amorphous Fe78B13Ta9 was studied in r²SCAN (remark: a learned potential made the glass), where its harmonic heat capacity at 500 K equals 0.388 J g⁻¹ K⁻¹ and its harmonic heat capacity at 600 K equals 0.393 J g⁻¹ K⁻¹.
amorphous Si26As14Ge12Te48 was studied in r2SCAN+rVV10 (remark: a learned potential made the glass), where its harmonic heat capacity at 500 K equals 0.276 J g⁻¹ K⁻¹ and its harmonic heat capacity at 600 K equals 0.279 J g⁻¹ K⁻¹.
non-crystalline Co₀.₅₉Fe₀.₂₈Y₀.₁₃ was studied in r²SCAN (remark: a learned potential made the glass), where its harmonic heat capacity at 100 K equals 0.238 J g⁻¹ K⁻¹, its harmonic heat capacity at 150 K equals 0.310 J g⁻¹ K⁻¹, its harmonic heat capacity at 200 K equals 0.345 J g⁻¹ K⁻¹, its harmonic heat capacity at 250 K equals 0.364 J g⁻¹ K⁻¹, its harmonic heat capacity at 300 K equals 0.375 J g⁻¹ K⁻¹ and its harmonic heat capacity at 400 K equals 0.387 J g⁻¹ K⁻¹.
silicon lanthanum oxynitride glass (Si₀.₈₉La₀.₁₁O₁.₃₉₁N₀.₃₇) was studied in r2SCAN+rVV10 (remark: a learned potential made the glass), where its harmonic heat capacity at 100 K equals 0.216 J g⁻¹ K⁻¹, its harmonic heat capacity at 150 K equals 0.342 J g⁻¹ K⁻¹, its harmonic heat capacity at 200 K equals 0.448 J g⁻¹ K⁻¹, its harmonic heat capacity at 250 K equals 0.538 J g⁻¹ K⁻¹, its harmonic heat capacity at 300 K equals 0.614 J g⁻¹ K⁻¹ and its harmonic heat capacity at 400 K equals 0.729 J g⁻¹ K⁻¹.
Within r2SCAN+rVV10, Ge₀.₃₉Te₀.₃₂As₀.₂₉ glass (remark: a learned potential made the glass) is found to have a harmonic heat capacity at 500 K of 0.270 J g⁻¹ K⁻¹ and a harmonic heat capacity at 600 K of 0.271 J g⁻¹ K⁻¹.
Within r2SCAN+rVV10, Al₀.₅Ta₀.₅O₂ glass (remark: a learned potential made the glass) is found to have a harmonic heat capacity at 100 K of 0.144 J g⁻¹ K⁻¹, a harmonic heat capacity at 150 K of 0.224 J g⁻¹ K⁻¹, a harmonic heat capacity at 200 K of 0.290 J g⁻¹ K⁻¹, a harmonic heat capacity at 250 K of 0.342 J g⁻¹ K⁻¹, a harmonic heat capacity at 300 K of 0.383 J g⁻¹ K⁻¹ and a harmonic heat capacity at 400 K of 0.438 J g⁻¹ K⁻¹.
Within r2SCAN+rVV10, amorphous Hf56Ta34Ba10 oxide (remark: a learned potential made the glass) is found to have a harmonic heat capacity at 500 K of 0.327 J g⁻¹ K⁻¹ and a harmonic heat capacity at 600 K of 0.338 J g⁻¹ K⁻¹.
non-crystalline Ni₀.₃₂Fe₀.₃Ta₀.₂P₀.₁₈ was studied in r²SCAN (remark: a learned potential made the glass), where its harmonic heat capacity at 500 K equals 0.312 J g⁻¹ K⁻¹ and its harmonic heat capacity at 600 K equals 0.315 J g⁻¹ K⁻¹.
Within r²SCAN, non-crystalline Fe₀.₆₁B₀.₂₄Si₀.₁₅ (remark: a learned potential made the glass) is found to have a harmonic heat capacity at 500 K of 0.566 J g⁻¹ K⁻¹ and a harmonic heat capacity at 600 K of 0.579 J g⁻¹ K⁻¹.
Within r2SCAN+rVV10, hafnium aluminum strontium oxynitride glass (Hf₀.₅₄Al₀.₂₃Sr₀.₂₃O₀.₆₆₂N₀.₆₆₂) (remark: a learned potential made the glass) is found to have a harmonic heat capacity at 500 K of 0.361 J g⁻¹ K⁻¹ and a harmonic heat capacity at 600 K of 0.374 J g⁻¹ K⁻¹.
Within r2SCAN+rVV10, BCNH glass (atomic ratio B:C:N:H = 46:15:10:29, 1.851 g/cc) (remark: a learned potential made the glass) is found to have a harmonic heat capacity at 500 K of 1.79 J g⁻¹ K⁻¹ and a harmonic heat capacity at 600 K of 2.00 J g⁻¹ K⁻¹.
Within r2SCAN+rVV10, silicon aluminum zirconium oxynitride glass (Si₀.₅₆Al₀.₂₂Zr₀.₂₂O₁.₃₂₈N₀.₃₇₅) (remark: a learned potential made the glass) is found to have a harmonic heat capacity at 500 K of 0.803 J g⁻¹ K⁻¹ and a harmonic heat capacity at 600 K of 0.849 J g⁻¹ K⁻¹.
Within r2SCAN+rVV10, amorphous Si70Zr21B9 oxynitride with 16% N (remark: a learned potential made the glass) is found to have a harmonic heat capacity at 500 K of 0.818 J g⁻¹ K⁻¹ and a harmonic heat capacity at 600 K of 0.870 J g⁻¹ K⁻¹.
Within r2SCAN+rVV10, Si₀.₅₉Li₀.₃B₀.₁₁O₁.₅ glass (remark: a learned potential made the glass) is found to have a harmonic heat capacity at 100 K of 0.306 J g⁻¹ K⁻¹, a harmonic heat capacity at 150 K of 0.487 J g⁻¹ K⁻¹, a harmonic heat capacity at 200 K of 0.638 J g⁻¹ K⁻¹, a harmonic heat capacity at 250 K of 0.763 J g⁻¹ K⁻¹, a harmonic heat capacity at 300 K of 0.866 J g⁻¹ K⁻¹ and a harmonic heat capacity at 400 K of 1.02 J g⁻¹ K⁻¹.
silicon calcium boron oxynitride glass (Si₀.₃₈Ca₀.₃₅B₀.₂₇O₁.₁₂₁N₀.₂₆₃) was studied in r2SCAN+rVV10 (remark: a learned potential made the glass), where its harmonic heat capacity at 100 K equals 0.292 J g⁻¹ K⁻¹, its harmonic heat capacity at 150 K equals 0.448 J g⁻¹ K⁻¹, its harmonic heat capacity at 200 K equals 0.573 J g⁻¹ K⁻¹, its harmonic heat capacity at 250 K equals 0.674 J g⁻¹ K⁻¹, its harmonic heat capacity at 300 K equals 0.757 J g⁻¹ K⁻¹ and its harmonic heat capacity at 400 K equals 0.881 J g⁻¹ K⁻¹.
non-crystalline Co₀.₇₃Nb₀.₁₆Fe₀.₀₆Si₀.₀₅ was studied in r²SCAN (remark: a learned potential made the glass; some cells are partly ordered), where its harmonic heat capacity at 500 K equals 0.386 J g⁻¹ K⁻¹ and its harmonic heat capacity at 600 K equals 0.390 J g⁻¹ K⁻¹.
Within r2SCAN+rVV10, silicon magnesium oxynitride glass (Si₀.₈₄Mg₀.₁₆O₀.₄₂₄N₀.₉₄₄) (remark: a learned potential made the glass) is found to have a harmonic heat capacity at 500 K of 0.976 J g⁻¹ K⁻¹ and a harmonic heat capacity at 600 K of 1.04 J g⁻¹ K⁻¹.
Within r²SCAN, non-crystalline Co₀.₅₆Fe₀.₂₃B₀.₂₁ (remark: a learned potential made the glass) is found to have a harmonic heat capacity at 500 K of 0.489 J g⁻¹ K⁻¹ and a harmonic heat capacity at 600 K of 0.498 J g⁻¹ K⁻¹.
SiNH glass (atomic ratio Si:N:H = 55:8:37, 1.890 g/cc) was studied in r2SCAN+rVV10 (remark: a learned potential made the glass), where its harmonic heat capacity at 500 K equals 1.11 J g⁻¹ K⁻¹ and its harmonic heat capacity at 600 K equals 1.17 J g⁻¹ K⁻¹.
Within r²SCAN, non-crystalline Fe₀.₇₉B₀.₁₄Co₀.₀₇ (remark: a learned potential made the glass; some cells are partly ordered) is found to have a harmonic heat capacity at 500 K of 0.479 J g⁻¹ K⁻¹ and a harmonic heat capacity at 600 K of 0.486 J g⁻¹ K⁻¹.
non-crystalline Fe₀.₇₁Hf₀.₁₄Co₀.₀₉Si₀.₀₆ was studied in r²SCAN (remark: a learned potential made the glass), where its harmonic heat capacity at 100 K equals 0.196 J g⁻¹ K⁻¹, its harmonic heat capacity at 150 K equals 0.259 J g⁻¹ K⁻¹, its harmonic heat capacity at 200 K equals 0.291 J g⁻¹ K⁻¹, its harmonic heat capacity at 250 K equals 0.309 J g⁻¹ K⁻¹, its harmonic heat capacity at 300 K equals 0.319 J g⁻¹ K⁻¹ and its harmonic heat capacity at 400 K equals 0.331 J g⁻¹ K⁻¹.
Within r²SCAN, non-crystalline Ni₀.₅Al₀.₂₉B₀.₁₂Si₀.₀₉ (remark: a learned potential made the glass; some cells are partly ordered) is found to have a harmonic heat capacity at 500 K of 0.573 J g⁻¹ K⁻¹ and a harmonic heat capacity at 600 K of 0.583 J g⁻¹ K⁻¹.
Se₀.₅₂Te₀.₃In₀.₁₁Ag₀.₀₇ glass was studied in r2SCAN+rVV10 (remark: a learned potential made the glass), where its harmonic heat capacity at 100 K equals 0.198 J g⁻¹ K⁻¹, its harmonic heat capacity at 150 K equals 0.223 J g⁻¹ K⁻¹, its harmonic heat capacity at 200 K equals 0.234 J g⁻¹ K⁻¹, its harmonic heat capacity at 250 K equals 0.240 J g⁻¹ K⁻¹, its harmonic heat capacity at 300 K equals 0.243 J g⁻¹ K⁻¹ and its harmonic heat capacity at 400 K equals 0.246 J g⁻¹ K⁻¹.
Within r²SCAN, amorphous Co67B24Si9 (remark: a learned potential made the glass) is found to have a harmonic heat capacity at 100 K of 0.218 J g⁻¹ K⁻¹, a harmonic heat capacity at 150 K of 0.323 J g⁻¹ K⁻¹, a harmonic heat capacity at 200 K of 0.391 J g⁻¹ K⁻¹, a harmonic heat capacity at 250 K of 0.436 J g⁻¹ K⁻¹, a harmonic heat capacity at 300 K of 0.466 J g⁻¹ K⁻¹ and a harmonic heat capacity at 400 K of 0.502 J g⁻¹ K⁻¹.
Within r2SCAN+rVV10, BCH glass (atomic ratio B:C:H = 25:43:32, 2.374 g/cc) (remark: a learned potential made the glass; the glass is under strong stress) is found to have a harmonic heat capacity at 500 K of 1.67 J g⁻¹ K⁻¹ and a harmonic heat capacity at 600 K of 1.91 J g⁻¹ K⁻¹.
Within r2SCAN+rVV10, amorphous Si26C56H18 (at.%, 2.434 g/cc) (remark: a learned potential made the glass) is found to have a harmonic heat capacity at 100 K of 0.176 J g⁻¹ K⁻¹, a harmonic heat capacity at 150 K of 0.345 J g⁻¹ K⁻¹, a harmonic heat capacity at 200 K of 0.512 J g⁻¹ K⁻¹, a harmonic heat capacity at 250 K of 0.667 J g⁻¹ K⁻¹, a harmonic heat capacity at 300 K of 0.805 J g⁻¹ K⁻¹ and a harmonic heat capacity at 400 K of 1.02 J g⁻¹ K⁻¹.
Ge₀.₄₈Te₀.₂₉Se₀.₂₃ glass was studied in r2SCAN+rVV10 (remark: a learned potential made the glass), where its harmonic heat capacity at 500 K equals 0.273 J g⁻¹ K⁻¹ and its harmonic heat capacity at 600 K equals 0.274 J g⁻¹ K⁻¹.
Within r2SCAN+rVV10, Ti₀.₆₆W₀.₂₂Nb₀.₁₂O₂.₂₈ glass (remark: a learned potential made the glass) is found to have a harmonic heat capacity at 100 K of 0.195 J g⁻¹ K⁻¹, a harmonic heat capacity at 150 K of 0.302 J g⁻¹ K⁻¹, a harmonic heat capacity at 200 K of 0.386 J g⁻¹ K⁻¹, a harmonic heat capacity at 250 K of 0.449 J g⁻¹ K⁻¹, a harmonic heat capacity at 300 K of 0.497 J g⁻¹ K⁻¹ and a harmonic heat capacity at 400 K of 0.560 J g⁻¹ K⁻¹.
silicon magnesium oxynitride glass (Si₀.₉₅Mg₀.₀₅O₁.₅₉₃N₀.₂₃₈) was studied in r2SCAN+rVV10 (remark: a learned potential made the glass; the cells have voids), where its harmonic heat capacity at 100 K equals 0.245 J g⁻¹ K⁻¹, its harmonic heat capacity at 150 K equals 0.397 J g⁻¹ K⁻¹, its harmonic heat capacity at 200 K equals 0.527 J g⁻¹ K⁻¹, its harmonic heat capacity at 250 K equals 0.638 J g⁻¹ K⁻¹, its harmonic heat capacity at 300 K equals 0.732 J g⁻¹ K⁻¹ and its harmonic heat capacity at 400 K equals 0.875 J g⁻¹ K⁻¹.
Within r2SCAN+rVV10, Ti₀.₇₃Pb₀.₂₇O₁.₇₃ glass (remark: a learned potential made the glass) is found to have a harmonic heat capacity at 500 K of 0.512 J g⁻¹ K⁻¹ and a harmonic heat capacity at 600 K of 0.529 J g⁻¹ K⁻¹.
Within r2SCAN+rVV10, TeO₂-Li₂O-Nb₂O₅ glass (molar ratio 80:5:15) (remark: a learned potential made the glass) is found to have a harmonic heat capacity at 500 K of 0.475 J g⁻¹ K⁻¹ and a harmonic heat capacity at 600 K of 0.491 J g⁻¹ K⁻¹.
Within r2SCAN+rVV10, amorphous Si57Sr24Al19 oxide (remark: a learned potential made the glass) is found to have a harmonic heat capacity at 500 K of 0.788 J g⁻¹ K⁻¹ and a harmonic heat capacity at 600 K of 0.832 J g⁻¹ K⁻¹.